Computed values

Q: What does r2SCAN+rVV10 give for MgCp2 adsorbed on bare GaAs(110) (undissociated, 0.74 molecules/nm²) (remark: partly dissociated, with a bond stretched by over 18%)?
A: The sum of the net atomic Bader charges over the adsorbate is 0.22 e and the adsorption-induced vacuum level shift is -0.36 eV.

Q: What does LC-ωPBE-D3(BJ)/SMD//B3LYP-D4 give for the silicon nitride wet-etch step in which aqueous H3O⁺ breaks the Si-N bond of the model cluster Si(NH2)2(OH)-NHSiH3 by acid hydrolysis (with 6 extra explicit water molecules and 1 M etchant, via an associative route) (remark: this method missed its lab check)?
A: The free energy of the pre-reaction complex with respect to the isolated reactants at 25 °C is -19.4 kJ/mol, the Gibbs free energy of the first transition state (Si-O bond formation) relative to the separated reactants at 25 °C is 1.8 kJ/mol, the Gibbs free energy at 25 °C of adduct intermediate Int1 referenced to the infinitely separated reactants is -23.2 kJ/mol, the Gibbs energy ΔG at 25 °C of transition state 2 (2 hydrogen transfers) referenced to infinitely separated reactants is -14.7 kJ/mol, the relative free energy at 25 °C of the adduct formed as the second intermediate, with the sum of the isolated reactants set to zero is -18.4 kJ/mol and the Gibbs free energy of the third intermediate (adduct) relative to the separated reactants at 25 °C is -73.9 kJ/mol.

Q: What does LAK on r2SCAN geometries give for In2O3:Hf (Ia-3, [Hf] = 4.8×10²⁰ cm⁻³, 1.56% of In sites) (ordered neutral dopants, site CN = 6 (O neighbors), undoped-host lattice (r2SCAN), site sym. 2, w/o SOC) (remark: the same calculation in HSE06 missed its lab check; another form is close in energy, and other methods may prefer it)?
A: The theoretical energy gap change of the dopant-free host with an equal number of excess electrons in a homogeneous neutralizing background is -0.002 eV, the optical bandgap increase of the undoped host with as many excess electrons in a homogeneous neutralizing background is 0.820 eV, the conductivity effective mass of the undoped host with an equal electron concentration in jellium is 0.334 m_e and the unscreened ω_p of the jellium-compensated pristine host at equal electron concentration is 1.40 eV.

Q: What does r2SCAN+rVV10 give for rock salt-type AlN:Li,Ta (16.7% Li, 16.7% Ta, relative to all cations) (zero external stress, random alloy modelled by one Al32Li8Ta8N48 SQS)?
A: The mean Bader net atomic charge on aluminum is 2.54 e, the mean Bader net atomic charge on tantalum is 2.62 e, the mean Bader net atomic charge on lithium is 0.88 e and the mean Bader net atomic charge on nitrogen is -2.27 e.

Task: estimate the HSE06-D3(BJ)//r2SCAN+rVV10 result for the etch step (*Ge)(*Si)SiF2 + HF(g) + H2O(g) → (*Ge)SiF3 + *SiH + H2O(g) (HF breaking the Si-Si back bond, with H2O as the proton's relay; once the site has reacted with 1 HF) on Si0.5Ge0.5(100)-(2×1), with one H on each dimer atom (at the Si that starts bonded to F at 1.60, F at 1.61, Si at 2.35 and Ge at 2.39 Å, whose 2.35 Å bond breaks, 1.22 nm² cell) (remark: its k-points omit Γ, so the gap may be too wide; one random arrangement of the alloy).
Answer: theoretical E_gap (thin slab, incl. surface states, before reaction) 2.11 eV, HOMO level of the slab before the etch step (E_vac = 0) -5.45 eV, slab conduction band minimum (CBM) including surface states, relative to vacuum, before reaction -3.34 eV, theoretical HOMO–LUMO gap of the thin slab at the transition state, including surface states 1.94 eV, theoretical post-step slab gap (thin slab, incl. surface states, free of gaseous products) 2.21 eV and highest occupied eigenvalue of the reacted slab, referenced to the vacuum level, with no gas-phase products present -5.57 eV

Task: estimate the RPBE-D3//r2SCAN+rVV10 result for hexafluoroacetylacetone (enol) adsorbed on Ge(100)-(2×1), with one OH and one H on each dimer, and every OH on the same side of the row (undissociated, 0.78 molecules/nm²) (remark: not checked against measurements; at best metastable, as a reacted form is lower in r2SCAN+rVV10).
Answer: binding energy to the surface (negative if bound) -0.50 eV

Q: What does r²SCAN give for an O atom (neighbours Zn at 1.97 Å (which has 5 O), In at 2.20 Å (6 O), In at 2.27 Å (4 O), In at 2.28 Å (5 O); 3.11 Å from the defect) at an O vacancy holding one H (charge 0; as H on metal; the missing O was bonded to 2 In and 2 Zn; nearest metals Zn at 1.9 Å, In at 2.0 Å, In at 2.0 Å, Zn at 2.3 Å and Zn at 3.1 Å) in amorphous In-Ga-Zn oxide (In:Ga:Zn = 5:1:6) (remark: not checked against measurements; a learned potential made the glass; it may ionize in a larger cell; this form is never the stable one in HSE06)?
A: The A_iso(¹⁷O) is -76.0 MHz, the smallest-magnitude ¹⁷O A-tensor principal component is -59.0 MHz, the intermediate-magnitude principal value of the ¹⁷O hyperfine tensor is -59.0 MHz and the principal ¹⁷O hyperfine coupling constant of largest magnitude is -110 MHz.

Q: What does HSE06-D3(BJ)//r2SCAN+rVV10 give for the etch step (*N)SiF3 + Cl(g) → *N• + SiClF3(g) (Cl• breaking the last Si-N back bond, from the Si side; once the site has reacted with 2 HF) on amorphous Si3N4 with 4.3 F and 4.3 NH per nm² (site with one Si atom initially bonded to three F (1.57, 1.58, 1.58 Å) and one N (1.67 Å), 1.16 nm² surface cell) (remark: not checked against measurements; its edge-sharing tetrahedra may be unusually reactive; one patch of a glass that a learned potential made; one site of one small amorphous model; the surface is metastable, as it has a lower form; without the halogen atom's spin-orbit coupling)?
A: The net reaction energy including product desorption, relative to the separated reactants is 0.59 eV.

Q: What does r²SCAN give for H at a regular As–As bond near the interface of Al2O3 on GaAs(001) with an As-terminated surface (1.0 Å beneath the top (001) surface of GaAs, As-terminated, in contact with Al2O3, interface 1) (remark: one site in one model; shallow levels aren't counted; includes a wider rearrangement of the stack)?
A: The lowest-energy charge state with the Fermi level at the GaAs valence band edge is 1 e and the equilibrium charge state with E_F at the conduction band edge of GaAs is -1 e.

Task: estimate the r2SCAN+rVV10 on rev-vdW-DF2 geometries result for an ordered monolayer of the sulfonic acid C6H6O3S (R-SO3H → RSO3* + H*, R = phenyl, H* on a surface anion) on bare tetragonal SrTiO3(001), SrO-ended (remark: not checked against measurements; a small difference, which magnifies errors).
Answer: reaction energy ΔE_r per molecule inserted into the monolayer (from 2.20 to 3.30 molecules/nm², negative if downhill) -3.1 eV

Task: estimate the optB88-vdW//rev-vdW-DF2 result for Cp–SiH3 bond breaking, cyclo[CH(SiH3)CHCHCHCH]* → (Cp)* + SiH3*, on Ni/Si-terminated NiSi (010) (lattice parameters b < a < c) (remark: the same calculation in rev-vdW-DF2 missed its lab check).
Answer: forward activation barrier from the adsorbed reactant 1.32 eV and E_a,app (from the gas-phase reactant) -1.14 eV

Task: estimate the PBEsol result for the band of the umbrella of CH3 bonded to Al (2 modes per cell) at the reacting site after the step O-H* + AlMe3 → O-AlMe2* + CH4 on amorphous InGaZnO4 surface with 6.9 OH groups per nm² (cell area 1.2 nm²) (remark: not checked against measurements; one small patch, and a learned potential made the glass; the product may have lower forms).
Answer: infrared intensity I_⊥ (per cell, field perpendicular to the surface plane) 8.5 km/mol

Task: estimate the r2SCAN+rVV10//rev-vdW-DF2 result for Rh(acac)(CO)2* on Rh(211) with 11.2 B per nm² preadsorbed (1.78 nm² cell, acac: acetylacetonate) (remark: the same calculation in rev-vdW-DF2 missed its lab check on clean surfaces; the surface itself rearranges; an adsorbed state may be short-lived; the slab's lower magnetic state isn't used; it binds differently on the clean surface).
Answer: shift in adsorption energy vs. the clean surface (positive if weaker) 0.91 eV

Task: estimate the ωB97M-V without VV10//ωB97X-D3(BJ) result for gaseous GaCl2(hmds) (name: (bis(trimethylsilyl)amido)dichlorogallium).
Answer: dipole moment μ 2.87 D

Task: estimate the r²SCAN result for a Zn atom (bonded to 4 O; 3.99 Å from the defect) (the higher in shift of 2 such) at interstitial H (charge -1; as H on metal; nearest metals Ga at 1.6 Å, In at 2.2 Å, Zn at 2.6 Å, Zn at 2.7 Å and Ga at 3.6 Å) in a-In–Ga–Zn–O with cation ratio In:Ga:Zn = 1:1:2 (remark: not checked against measurements; a learned potential made the glass; usually not the lowest form at this charge; includes a lasting rearrangement of the glass; without the cell's charged background, about 0.2 eV higher per unit of positive charge; with the core hole its sign may differ).
Answer: ΔE_B(Zn 1s, initial state) with respect to the pristine-film Zn average 0.26 eV and initial-state Zn 1s core-level binding energy shift relative to the same atom in the defect-free structure -0.12 eV

Task: estimate the TASK result for an O vacancy with added 2 H near the interface of amorphous Al2O3 on ZnO(11-20) (depth in a-Al2O3 = 0.5 Å, relative to interface 1) (remark: one site in one model; one charge is only metastable; the same calculation in HSE06 missed its lab check).
Answer: (+2/+1) charge transition level above the VBM of ZnO 5.03 eV and (+2/0) charge transition level above the VBM of ZnO 2.52 eV